Computed values

SnSiN2 in Ima2, No. 46
functional: LDA
remark: doubtful: it includes the strain energy of another functional's geometry
formation energy: -0.74 eV per atom

Hf4SnS10 in C2/m, No. 12, ultrathin sheet, 2 layers thick
functional: HSE06+D3
theoretical band gap: 1.88 eV

CsAgS3 in C2/c, (110) surface, 10.3 Å film
functional: HSE06
remark: doubtful: a label or description may not fit the structure that was computed
ionization potential: 5.38 eV

Zr2Ni4InGa(10-10) in P-3m1, No. 164, film thickness 10.8 Å
functional: r²SCAN
mean distance to the nearest neighbour: 2.464 Å
distance between the film's outermost nuclei: 9.517 Å
shortest distance between two atoms: 2.309 Å

Au7CuAl2 in I4/mmm, No. 139, neutral Al vacancy defect (VAl), 30-atom supercell
functional: BEEF-vdW
density of states within about 0.4 eV of the Fermi level: 0.320 states/eV per atom

Sn2SSe2Te in C2/m, Sb substituting for Te, 1 in 4
functional: r²SCAN
theoretical gap between filled and empty levels: 0.000 eV

SrPt2Cd4 in P42/mnm, No. 136, neutral Sr vacancy defect (VSr), 28-atom supercell
functional: PBEsol
density of states within about 0.4 eV of the Fermi level: 0.372 states/eV per atom

Li2Ag2TiS4 in I-42m, No. 121, Zr-for-Ti substitution (ZrTi), 1 out of 4
functional: HSE06
lattice constant a: 5.983 Å
lattice constant c: 10.92 Å
mean distance from the doped site to its 4 nearest neighbours: 2.403 Å
change in volume per atom: 1.588 %

cubic TiS2 in Fd-3m
functional: HSE06
theoretical widest gap near the Fermi level: 0.252 eV
theoretical gap between filled and empty levels: 0.252 eV
expt.: TiS2 (CdI2 type, P-3m1): band gap = 0.3 eV (single crystal)

Y4Ga2SnGe3 in Cm, No. 8
functional: HSE06
formation energy: -0.78 eV per atom

Mg5Zn in R32, No. 155, Al-for-Zn substitution (AlZn), 1 out of 8
functional: WC
density of states within about 0.4 eV of the Fermi level: 0.340 states/eV per atom

SrTiPt2Al in I-4m2, No. 119, neutral Al-on-Ti antisite defect (AlTi), 25-atom supercell, elemental reference states
functional: PET-OMAD-S (machine-learned potential)
formation energy: -0.48 eV